- C5H5BrClN (space group Pca21), at 2 GPa: HISS theoretical bandgap 4.48 eV